Formula & Space group & System & Theory & Remark & Result \\
\hline
O vacancy near the amorphous Al$_{2}$O$_{3}$/β-Ga$_{2}$O$_{3}$(-201) interface & - & 3.3 Å deep, β-Ga$_{2}$O$_{3}$ side of interface 1 & HSE06 & one site in one model; this method missed its lab check & (+2/0) charge-state transition level above the valence-band edge of β-Ga$_{2}$O$_{3}$ 3.06 eV \\
4H-SiC & - & arsenic-for-silicon substitution complexed with a vanadium-for-silicon substitution, 4H polytype, charge +1, spin 1/2, on the hexagonal site of Si and the quasi-cubic site of Si, about Cs symmetry, nucleus: As with 4 C at 1.91 to 1.93 Å, part of the defect, 3.17 Å from the atom with the most spin & r²SCAN on HSE06 geometries & - & ⁷⁵As nuclear quadrupole coupling constant -11.6 MHz; atomic spin population (Voronoi partitioning) 0.019 electrons \\
clean (0001) surface of ruthenium & - & band of the antisymmetric Ti-Cl stretch of Cl bonded to Ru and Ti (one mode per cell) at the reacting site before the step TiCl3* → TiCl2* + Cl* (earlier: TiCl4 dissociates at its bond to Cl), simulation cell of 1.0 nm² & r²SCAN+rVV10 & - & d$_{avg}$ of the bonds involved in the stretching mode 2.322 Å; axial component of the bond's Cartesian interatomic force constant 7.3 eV/Å² \\
initially bare rutile SnO2(110), after adsorbing 4.7 HF per nm² & - & 1.29 nm² cell & r²SCAN+rVV10 & from a provisional projection; sensitive to the slab's thickness & initial mean ICOHP of intact O–Sn backbonds, surface O later bonded to 1 added H -6.07 eV; mean ICOHP of the intact O–Sn back bonds after modification, for surface O bonded to 1 added H -4.26 eV \\
bilayer of GaSe-type Ga2SeTe (Te-Ga-Ga-Se from the bottom) on ZrSe2 in AbC CbbC stacking & - & stacking sequence read from the bottom up, capital letters denote anions, lattice-matched by strain & rev-vdW-DF2 & not checked against measurements; rough, as the gap is nearly or fully closed & out-of-plane potential difference (top minus bottom, in vacuum) 19.8 mV \\
gas-phase dissociative ionization e⁻ + W(CO)4(PMe3) → W(CO)4 + PMe3⁺ + 2 e⁻ & - & - & PBE0-D3(BJ)//ωB97X-D3(BJ) & not checked against measurements & thermochemical threshold at 0 K 9.87 eV \\
Cu & Fm-3m & ordered substitutional alloy with Sc occupying 1/16 of the Cu sites, charge-neutral Cu$_{15}$Sc supercell (Im-3m) & r2SCAN & good to about 1 Å³ & (V$_{alloy}$ − V$_{host}$) per Sc atom 9.5 Å³ \\
α-BeO & - & migration of the nickel interstitial, path: the lowest for long-range travel within one plane, charge 0 & HSE06 & not checked against measurements & activation energy for migration 0.44 eV \\
BAs (F-43m) with a substitutional selenium concentration of 1.1×10²¹ cm⁻³ (3.12% of the arsenic sublattice) & - & periodic charge-neutral doping, pristine r2SCAN lattice constants, SOC not included & r2SCAN & not checked against measurements & energy shift of the top of the valence band on doping, with the cores of the host atoms lined up -0.075 eV; spectral weight P$_{Km}$(k) of the valence band edge state 99 %; Se contribution to the valence band maximum 1.3 %; doping-induced conduction band edge shift (aligned at the host cores) -0.097 eV; fraction of spectral weight preserved at the conduction band edge 97 %; Se character of the CBM 4.6 % \\
dissociation of adsorbed CH$_{3}$OH into adsorbed CH$_{3}$ and adsorbed OH on Mo(110) bearing 2.3 acetylacetonate ligands per nm² & - & 1.75 nm² cell, acac: acetylacetonate & RPBE//rev-vdW-DF2 & not checked against measurements; the layer rearranges into a lower form than its reference; the layer has a lower arrangement that the search missed & reaction energy relative to isolated adsorbed species, without coadsorbate interactions -1.41 eV \\
W(110)/a-SiO$_{2}$/W(110) stack with 1.8 extra O atoms per nm² & - & O atom (bonded to 1 Si at 1.60 Å and 1 La at 2.20 Å with an angle of 137°; bonded to the added La; 4.5 Å into the amorphous SiO2 from the electrode's outer plane) at La on Si's site (3.0 Å into the amorphous SiO2 from the electrode's outer plane) in a stack & r²SCAN ΔSCF & atoms' shifts narrowly missed their lab check; one small model of the interface; the stack has a lower, rebuilt form; includes a wider rearrangement of the stack; atoms move off their sites & XPS binding-energy shift of O 1s from the same atom's defect-free value -2.06 eV \\
monoclinic (P21/c) Hf0.5Zr0.5O2 & - & clamped to the polar phase's (011) plane at 0% biaxial strain, in its own lowest orientation, one quasi-random Hf16Zr16O64 cell & PBEsol & not checked against measurements & relative energy (polar Pca2_1 film = 0) 51.0 meV per formula unit \\
hydroxylated m-HfO$_{2}$(-111), OH_t = 2.3 nm⁻² and OH_br = 2.3 nm⁻² (t = terminal, br = bridging) & - & reaction Co(CO)3(NO) → Co(CO)2(NO)* + CO (neutral ligand's displacement), surface supercell of 1.31 nm² & r²SCAN+rVV10 & not checked against measurements; a higher saddle may lie on the way & transition state energy with respect to the isolated reactants 0.17 eV; reverse activation barrier measured from the adsorbed final state 0.21 eV \\
amorphous mixed oxide of indium, gallium and zinc in the atomic proportions 2:1:2 & - & In atom (with a share of the trapped electrons; neighbours O at 2.17, 2.20 and 2.42 Å; nearest metal Ga at 3.08 Å; 2.93 Å from the defect) at interstitial H (charge -1; as a hydroxyl; nearest metals In at 2.6 Å, In at 2.6 Å, Zn at 2.8 Å, In at 2.9 Å and Zn at 3.1 Å) & LAK on r²SCAN geometries & such values missed their lab check, which had only other elements; a learned potential made the glass; it may ionize in a larger cell; metals trap two of the electrons, and in HSE06 such forms are almost never as stable as charge +1 & C_Q(¹¹⁵In) -305 MHz; asymmetry η$_{Q}$ of the quadrupole coupling tensor 0.66 \\
the transition state for diffusion of B into the Si/Ti-terminated C54-TiSi2(131) surface & - & axes a < b < c, 1.4 B atoms/nm², between its most stable site on the surface and that up to 2.15 Å deep & rev-vdW-DF2 & the saddle leads to a state with a displaced host atom & maximum host-atom displacement Δr$_{max}$ 1.27 Å; energy cost of distorting the host lattice 0.98 eV \\
wurtzite GaN & P63mc & Ca on Ga's site next to Si on Ga's site, charge 0, C1 symmetry, local vibrational mode: the 9th highest of 9, in a phonon gap & r2SCAN & - & kinetic energy distribution (KED) fraction for the Si atom in the defect 0.42; mode kinetic energy fraction on N at 1.80 Å from the defect's Si 0.12; mode kinetic energy fraction on N at 1.79 Å from the defect's Si 0.06; mode kinetic energy fraction on N at 1.78 Å from the defect's Si 0.06; mode kinetic energy fraction on N at 1.72 Å from the defect's Si 0.03; angle between the c axis and the displacement of the defect Si atom 16 deg \\
the aqueous cleavage of the Si-Si bond of Si(SiH3)2F-SiH3 (a cluster model of silicon) by NH2O⁻ & - & 3 further explicit waters, etchant at 1 mol/L, associative path & r²SCAN-D4/SMD//B3LYP-D4 & this method missed its lab check & G$_{rel}$ of the 1st intermediate (adduct, T = 25 °C, referenced to separated reactants) -11.7 kJ/mol; ΔG of TS2 vs. separated reactants (Si–O formation, 25 °C) 7.4 kJ/mol; ΔG of the second intermediate vs. separated reactants (adduct, 25 °C) -1.2 kJ/mol; relative free energy of TS3 with respect to the isolated reactants (Si-Si bond scission, at 25 °C) 32.2 kJ/mol; Gibbs free energy of intermediate 3 (bond cleaved, new group on the central atom) relative to the separated reactants at 25 °C -3.6 kJ/mol; ΔG$_{TS4}$ relative to the sum of the isolated reactants (H transfer, T = 25 °C) -2.9 kJ/mol \\
gas-phase dissociation PtMe2(PMe3)⁺ → PtMe2⁺ + PMe3 & - & - & ωB97M-V//ωB97X-D3(BJ) & not checked against measurements & dissociation energy at 0 K 2.92 eV \\
the gas-phase protolysis In(CH3)2Cl + HCl → In(CH3)Cl2 + CH4 & - & - & PW6B95-D3(BJ)//ωB97X-D3(BJ) & - & enthalpy of reaction at 298 K -135.3 kJ/mol \\
N on O's site with added H near the interface of amorphous SiO2 on amorphous InGaZnO4 (model 2) & - & 6.4 Å into the amorphous InGaZnO4 from interface 1 & HSE06 & one site in one model; shallow levels aren't counted; includes a wider rearrangement of the stack; a more oxidized form may be more stable; its depth differs with its charge & stable charge state q at E$_{F}$ = E$_{V}$ (amorphous InGaZnO$_{4}$) 6 e; stable defect charge for the Fermi level at the bottom of the conduction band of amorphous InGaZnO$_{4}$ 0.00 e \\
SnF4(001) & - & reaction Sn* + 4 F* + 3 CF3COOH(g) → Sn vacancy + SnF(CF3COO)3(g) + 3 HF(g) at a top Sn atom (originally bonded to 6 F), 1.65 nm² cell & rev-vdW-DF2//r²SCAN+rVV10 & r2SCAN+rVV10 missed its lab check on which materials etch & overall reaction energy, normalized per atom removed 3.05 eV \\
bare hexagonal La2O3(0001) & - & surface O atom (bonded to O and 3 La; 2.3 Å below the adsorbate-free surface's top heavy atom; one of 2 alike) beside reacted H2O2 (split into 2 × OH (on La)), coverage 0.83 per nm² & PBEsol ΔSCF on r²SCAN+rVV10 geometries & its lab check passed, but had no case like this; other products may be lower; a little less sure, as it converged slowly & O 1s binding energy (referenced to the vacuum level of the adsorbate-free surface, calibrated to one measured line) 536.28 eV \\
a-In-Ga-O (cation ratio In:Ga = 3:1) & - & O atom (neighbours Ga at 1.93 Å (which has 5 O), In at 2.12 Å (6 O), In at 2.16 Å (6 O), In at 2.33 Å (5 O); 2.7 Å from the defect) at an O vacancy holding one H (charge +1; as H on metal; the missing O was bonded to 3 In and 1 Ga; nearest metals In at 2.1 Å, Ga at 2.2 Å, In at 2.2 Å, In at 2.5 Å and In at 3.4 Å) & r2SCAN & not checked against measurements; a learned potential made the glass; without the cell's charged background, about 0.2 eV higher per unit of positive charge; with the core hole its sign may differ & initial-state O 1s core-level binding energy shift relative to the O average in the defect-free film 0.24 eV; initial-state contribution to the O 1s binding energy shift, referenced to the same atom with no defect present 0.45 eV \\
the gas-phase dissociative electron attachment e⁻ + HfCl4(AsH3) → HfCl4⁻ + AsH3 & - & - & CCSD(T)//ωB97X-D3(BJ) & not checked against measurements & thermochemical threshold at 0 K -0.87 eV \\